transition-state theory on HSE06-D3(BJ)//r²SCAN+rVV10 gives the reaction O-H* + SiH3(NiPr2) → O-SiH2(NiPr2)* + H2 (first ligand exchange) on amorphous SiO2 with 4.1 × 10¹⁴ OH groups/cm² (1.45 nm² supercell) (remark: r2SCAN+rVV10 missed its lab check on barriers; one patch of a glass that a learned potential made) a log_10 k(100 °C) for barrier crossing by the adsorbed reactant (k in s⁻¹) of -6.0, a log_10 k(200 °C) for barrier crossing by the adsorbed reactant (k in s⁻¹) of -2.0, a log_10 k(300 °C) for barrier crossing by the adsorbed reactant (k in s⁻¹) of 0.6 and a log_10 k(400 °C) for barrier crossing by the adsorbed reactant (k in s⁻¹) of 2.5. transition-state theory on rev-vdW-DF2//r²SCAN+rVV10 gives the reaction SiH2Cl2(g) → SiHCl2* + H* (dissociative adsorption) at the two atoms of one dimer (bare Ge and bare Ge) on clean silicon(001)-2×1 with its top two layers of germanium (2.36 nm² surface cell) (remark: r2SCAN+rVV10 missed its lab check on barriers) a base-10 logarithm of the rate constant (s⁻¹) at 800 °C, with the adsorbed state as the initial state of 8.5 and a base-10 logarithm of the rate constant (s⁻¹) at 1000 °C, with the adsorbed state as the initial state of 9.0. transition-state theory on ωB97M-V//r²SCAN+rVV10 with a CCSD(T) cluster correction gives the etch step (*Si)2(*SiH)SiH + H2O(g) + H2O(g) → (*Si)2SiH(OH) + *SiH2 + H2O(g) (H2O breaking the Si-Si dimer bond, with a second H2O as the proton's relay) on Si(100)-(2×1):H with one H on each dimer atom (1.18 nm² surface cell) (remark: r2SCAN+rVV10 missed its lab check on barriers) a base-10 logarithm of the forward rate constant in s⁻¹ at 25 °C, with the adsorbed state as the initial state of -12.5, a base-10 logarithm of the forward rate constant in s⁻¹ at 250 °C, with the adsorbed state as the initial state of -2.9 and a base-10 logarithm of the forward rate constant in s⁻¹ at 600 °C, with the adsorbed state as the initial state of 2.0. transition-state theory on r²SCAN+rVV10 predicts that the etch step (*N)2(*NH)SnF + HF(g) + H2O(g) → (*N)2SnF2···*NH2 + H2O(g) (HF adding across the Sn-N back bond (to *NH), with H2O as the proton's relay; Sn in place of the reacting Si atom) on NH2/NH-terminated β-Si3N4(0001) (6.0 NH2/nm², 6.0 NH/nm²) (1.50 nm² surface cell) (remark: this method missed its lab check on barriers; a lower path may exist) has a log10 of the forward rate constant (s⁻¹) at 25 °C, starting from the adsorbed reactant of -0.8, a log10 of the forward rate constant (s⁻¹) at 250 °C, starting from the adsorbed reactant of 4.5 and a log10 of the forward rate constant (s⁻¹) at 600 °C, starting from the adsorbed reactant of 7.3.